Simulation summary

Within r2SCAN+rVV10, the rubidium copper palladium sulfide Rb<sub>2</sub>CuPd<sub>2</sub>S<sub>4</sub> (Pm) is found to have a volume of 23.8 Å³/atom.

Within DFT (r2SCAN), the calcium lanthanum iridium oxide CaLa<sub>2</sub>IrO<sub>6</sub> (Pc) is found to have a volume of 14.3 Å³/atom.

the manganese bismuth antimonide Mn<sub>2</sub>BiSb (Pmmn) was studied in DFT (r2SCAN), where its crystal density equals 7.96 g cm⁻³, its decomposition energy (negative if stable) equals -3 meV per atom, its E<sub>coh</sub> equals 2.96 eV/atom and its N(E<sub>F</sub>) equals 0.41 per eV per atom.

Cd5 Fe8 Ga6 Mn2 S28 (P1) was studied in DFT (r2SCAN), where its magnetization equals 0.00 T and its energy change from FM to the most stable non-FM ordering equals -444 meV per magnetic atom.

Within DFT (r2SCAN), the barium iridium sulfide Ba<sub>2</sub>Ir<sub>2</sub>S<sub>5</sub> (R-3m) is found to have a magnetic moment per atom of 0.00 μ_B/atom.

Within r2SCAN+rVV10, the cobalt gold selenide Co<sub>2</sub>Au<sub>2</sub>Se<sub>5</sub> (C2/m) is found to have a magnetic moment per atom of 0.03 μ_B/atom.

Within r2SCAN+U, the barium manganese fluoride Ba<sub>2</sub>MnF<sub>7</sub> (P-1) is found to have a magnetic moment per atom of 0.00 μ_B/atom.

Bi1 O4 Si2 (P222<sub>1</sub>) was studied in r2SCAN+rVV10, where its volume equals 17.1 Å³/atom.

the intermetallic V<sub>4</sub>MnFe<sub>3</sub>(212) surface (P-4m2) was studied in DFT (r2SCAN), where its surface formation energy equals 2.56 J m-2.

intermetallic Rb<sub>2</sub>HgSn (Cmcm) was studied in hybrid DFT (HSE06), where its calculated band gap equals 0.51 eV.

Within DFT (r2SCAN), intermetallic Zr<sub>4</sub>MnRh<sub>3</sub> (Im-3m) is found to have a magnetic moment per atom of 0.00 μ_B/atom.

Within DFT (r2SCAN), the manganese ruthenium selenide MnRu<sub>2</sub>Se<sub>5</sub> (Cmc2<sub>1</sub>) is found to have a magnetic moment per atom of 0.00 μ_B/atom.